r²SCAN ΔSCF on r²SCAN+rVV10 geometries predicts that an N atom (in C16H40N4Ta; bonded to H, 2 C and Ta; donating an H bond to O) of reacted Ta(NtBu)(NEt2)3 (turned into C16H40N4Ta (with H from the slab, on O)) on OH-terminated m-HfO2(-111) (terminal OH: 2.3 nm⁻², bridging OH: 2.3 nm⁻²) (surface coverage 0.57 nm⁻²) (remark: not checked against measurements; other products may be lower) has a ΔBE N 1s (ref. N bonded to 2 C and Ta in gaseous Ta(NtBu)(NEt2)3) of 1.59 eV, an initial-state part of the N 1s shift (relative to N bonded to 2 C and Ta in gaseous Ta(NtBu)(NEt2)3) of 2.00 eV and a final-state (screening) part of the N 1s shift (relative to N bonded to 2 C and Ta in gaseous Ta(NtBu)(NEt2)3) of -0.41 eV.

HSE06 ΔSCF on r²SCAN geometries gives a Zn atom (with a share of the trapped electrons; neighbours O at 1.94 and 1.99 Å; nearest metal Zn at 2.38 Å; 1.77 Å from the defect) at an O vacancy (charge 0; the missing O was bonded to 4 Zn; nearest metals Zn at 1.8 Å, Zn at 1.8 Å, Zn at 1.9 Å, Zn at 3.0 Å and Ga at 3.3 Å) in amorphous Ga-Zn oxide (Ga:Zn = 1:1) (remark: not checked against measurements; a learned potential made the glass) a ΔBE(Zn 2p) relative to the Zn mean in the defect-free film of 0.25 eV.

HISS gives vanadium (V, which isn't a vacancy) on B's site in BN (F-43m) (net spin 1 μB at charge +1 and 2 μB at charge 0) (remark: this method missed its lab check) a (0/+) level relative to the valence band maximum of 2.06 eV and a (0/+) level's depth below the conduction band minimum of 4.59 eV.

HSE06 ΔSCF gives a Zn atom (bonded to 4 O at 1.87 to 2.16 Å; 2.3 Å from the defect's centre; 0.8 Å into the amorphous InGaZnO4 from the interface) at an O vacancy (charge +2; 0.2 Å into the amorphous InGaZnO4 from the interface) in a stack of bilayer of a-Al2O3 on top of a-InGaZnO4 (remark: atoms' shifts narrowly missed their lab check; one small model of the interface; includes a wider rearrangement of the stack) a core-level shift (CLS) of Zn 2p from its mean binding energy inside the pristine (defect-free) amorphous InGaZnO4 of 0.52 eV.

optB86b-vdW on r²SCAN geometries gives Ge migration by the vacancy mechanism in Ru2Al3 (I4/mmm) (on Al's site, paired with a vacancy of Al) (remark: the same calculation in r2SCAN missed its lab check; an upper bound) an E_a for diffusion at constant c_v of 0.74 eV.

r²SCAN+rVV10 predicts that a free-standing (100) film of 6 cation layers cut from rutile (P42/mnm) GeO2 (2×2 cell, with 3 HF taken up on each face per 51 Å² cell) (remark: not checked against measurements; sensitive to the arrangement of H) has an average Bader charge per cation in cation layer 1 from the higher-E_vac surface of 2.58 e, an average Bader charge per cation in cation layer 2 from the higher-E_vac surface of 2.59 e, an average Bader charge per cation in cation layer 3 from the higher-E_vac surface of 2.59 e, an average Bader charge per cation in cation layer 4 from the higher-E_vac surface of 2.59 e, an average Bader charge per cation in cation layer 5 from the higher-E_vac surface of 2.59 e and an average Bader charge per cation in cation layer 6 from the higher-E_vac surface of 2.58 e.

ωB97X-D3(BJ) predicts that an intermediate structure of the gas-phase ligand exchange IrF6 + Al(N(CH3)2)3 ⟶ Ir(N(CH3)2)F5 + Al(N(CH3)2)2F (quartet, whose only reacting bonds are the old Al-N and the new Al-F) (remark: spin-contaminated) has a relative entropy at 298 K and 1 bar (vs. separated reactants) of -127.3 J/(mol K), a d(F–Al) of the shorter extra bond linking the two reactants of 1.76 Å, a Mayer bond order of the shorter additional F-Al bond between the two reactants of 0.81, a fluorine–aluminum interatomic distance (longer additional reactant–reactant bond) of 1.86 Å, a F–Al Mayer bond order (longer extra bond linking the reactants) of 0.59 and a net charge of the first reactant fragment from Hirshfeld population analysis of -1.16 e.

DD-PBE0 on HSE06 geometries predicts that Cl on O's site next to Mg on Ga's site in beta-Ga2O3 (C2/m) (charge +1, spin 1/2, on the O site with 3 Ga at a mean 1.91 Å and the Ga site with 6 O at a mean 2.00 Å, about C1 symmetry, nucleus: O with 2 Ga at 1.82 Å and 1 Mg at 1.95 Å, 2.82 Å from the atom with the most spin) has an isotropic part of the ¹⁷O hyperfine tensor of -6.83 MHz, an anisotropic ¹⁷O hyperfine coupling constant b (A∥ = a + 2b) of -5.59 MHz, a ¹⁷O quadrupole coupling constant of 5.46 MHz and a Voronoi spin population of the atom of 0.030 electrons.

optB88-vdW//rev-vdW-DF2 predicts that HCOOH* → HCO* + OH* on CH2CHCH2-precovered Rh(211) (2.8 CH2CHCH2/nm²) (simulation cell of 1.07 nm² in the surface plane) (remark: the same calculation in rev-vdW-DF2 missed its lab check on clean surfaces' barriers; the layer rearranges into a higher form than its reference, and a lower one may exist; any barrier to entering the layer is left out) has a transition-state energy referenced to the vapor-phase reactant of -0.16 eV.

HSE06 (relaxed in HSE06) gives Cl interstitial in an amorphous In-Zn mixed oxide (In:Zn = 1:5 by moles of metal) (Fermi level at the conduction band edge, relative to ½Cl2) (remark: a learned potential made the glass; not checked against measurements) a SD of E_form over sites (charge state -1) of 0.38 eV.

RPBE//rev-vdW-DF2 gives Al(CH3)Cp adsorbed on Al/Ru-terminated RuAl(110) (remark: the same calculation in rev-vdW-DF2 missed its lab check; an adsorbate's ring lies on the surface, and has nearly left its metal; some starts fell apart, so it may be short-lived) a ΔE_f (vs. Al(s), CH4(g), H2(g)) of 5.87 eV.

TASK on r²SCAN+rVV10 geometries gives a shorted capacitor of polar (Pca21) Hf0.5Zr0.5O2 (111) between Ru(0001) electrodes (6 cation planes thick, ordered alloy, hcp Ru strained to fit the film, abrupt single-domain model, polarization counted from cubic fluorite, with Sc in place of all the outermost cations and 1/2 O removed for each outermost cation at its top interface, polarized toward the top interface) (remark: the same calculation in HSE06 missed its lab check) an electron Schottky barrier height with polarization pointing away from the interface of 2.16 eV, a Schottky barrier for electrons Φ_Bn (P toward the contact) of 2.50 eV, an E_F − E_V at the interface that the polarisation points away from of 3.13 eV and a hole SBH at the interface on the head side of the polarization vector of 2.79 eV.

PBEsol gives diffusion of the Ru vacancy along the coincidence interface of RuAl(110) with N-terminated TiN(111) (matched at 13:21 surface cells, rotated by 11.3°, TiN strained by 1.7% and -1.2%) (remark: the same calculation in r2SCAN missed its lab check; an idealized interface) an energy of the defect at the boundary minus that of the same defect in bulk RuAl of -1.91 eV.

r²SCAN+rVV10 predicts that antipolar orthorhombic (Pbca) Hf0.5Zr0.5O2 co-doped with 6.25 cat.% Ge and 6.25 cat.% Ce (fully relaxed Hf14Zr14Ge2Ce2O64 supercell, one special quasi-random structure) has an average effective coordination number of Ge of 5.8, a d_mean(Ge), bond length of 1.952 Å, an average effective coordination number of Hf of 6.8, a d_mean(Hf), bond length of 2.134 Å, an average effective coordination number of Zr of 6.8 and a d_mean(Zr), bond length of 2.147 Å.

PBEsol ΔSCF on HSE06 geometries predicts that a Si atom (bonded to 4 N at 1.68 to 1.89 Å; 3.3 Å from the defect's centre; 5.0 Å into the amorphous Si3N4 from the interface at the N face (000-1) of Al0.25Ga0.75N) at an N vacancy (charge +3; 3.7 Å into the amorphous Si3N4 from the interface at the N face (000-1) of Al0.25Ga0.75N) in a stack of Al0.25Ga0.75N capped with Si3N4 on its polar surfaces (remark: atoms' shifts narrowly missed their lab check; one small model of the interface; includes a wider rearrangement of the stack; atoms move off their sites; a bond of the stack has broken; the frozen core made Si's shifts 12% too large in test molecules) has a defect-induced shift in the Si 2p binding energy of the same atom of 1.23 eV, a Si 2p binding-energy shift excluding final-state screening, vs. the same atom with no defect of 1.23 eV and a final-state contribution to the Si 2p core-level shift relative to the same atom without the defect of 0.00 eV.

r²SCAN+rVV10 predicts that the etch step (*O)SiF3 + HF(g) → *OH + SiF4(g) (HF breaking the last Si-O back bond; once the site has reacted with 3 HF) on bare (0001) surface of α-quartz SiO2, capped by siloxane (Si–O–Si) bridges (periodic slab with a lateral area of 1.44 nm²) has a Si-F distance at the transition state (a bond that the reaction forms) of 1.82 Å, a O-H distance at the transition state (a bond that the reaction forms) of 1.19 Å, a scissile F–H bond length in the transition structure of 1.20 Å, a scissile Si–O bond length in the transition structure of 1.76 Å and a TS imag. freq. (lower limit) of 819 1/cm.